{"formula": "amorphous SiO2 with 4.1 OH per nm²", "case": "reaction O-[C3H9Si]* + MoO2Cl2 → O-MoOCl2(O[C3H9Si])* at a full inhibitor layer of (dimethylamino)trimethylsilane (bound by SiMe3(NMe2) + H* → SiC3H9* + C2H7N; 2.8 per nm²), 1.45 nm² cell", "xc": "HSE06-D3(BJ)//r2SCAN+rVV10", "remark": "not checked against measurements; an unconfirmed saddle; one patch of a glass that a learned potential made; the slab has a lower form", "ΔETS (vs. separated reactants) [eV]": 1.00, "activation energy Ea referenced to the adsorbed state [eV]": 1.59}